formula	case	theory	remark	apparent activation energy relative to the separated reactants [eV]
bare TiN(100) slab	reaction [C5HF6O2]* + MoCl5 → Cl* + [C5HF6O2]MoCl4* at a full inhibitor layer of hexafluoroacetylacetone (enol) (bound by Hhfac → C5HO2F6* + ½ H2; 2.8 per nm²), 1.78 nm² surface unit cell	r²SCAN+rVV10	not checked against measurements; from a constrained structure, not a true saddle	2.31